DFT results

Task: estimate the r2SCAN result for Li3SbS4 [P-42m].
Answer: ΔEf -0.81 eV per atom

Task: estimate the r2SCAN+U result for monoclinic strontium cobalt tungstate.
Answer: ΔEf -2.63 eV per atom

Q: What does r2SCAN give for Ta9Ni2Os2C7 [I4/mmm] (species: O2)?
A: The −ΔE_rxn for O2 uptake is 7.84 eV per molecule and the gravimetric O2 uptake in the first step is 2.4 %.

Task: estimate the r2SCAN+U result for Sr5Mn2O9 [Imm2].
Answer: ΔEf -2.68 eV per atom

Q: What does HSE06 give for Li2Mn4Se5 [I-4]?
A: The calculated direct band gap is 3.26 eV.

Q: What does PBE give for NbMoAs [Pnma]?
A: The ΔEf is -0.31 eV per atom.

Q: What does r2SCAN give for Ba4Cu3ZrO9 [Pm-3n]?
A: The site magnetic moment (max.) is 0.48 μB, the μ0M is 0.00 T and the E(lowest non-FM order) − E(FM) is -70 meV per magnetic atom.

Task: estimate the HSE06 result for titanium dichloride [P-3m1].
Answer: calculated Eg 2.67 eV